First-principles data

crystal  space group  theory  overall nucleus-to-nucleus thickness of the 2D sheet [Å]  center-to-center distance between adjacent layers in the bulk [Å]  shortest interlayer contact [Å]
SnS  P-1, #2  r2SCAN+rVV10  2.91  5.75  3.46
LiPuI4  P2/m, #10  r2SCAN+rVV10  3.62  6.90  4.23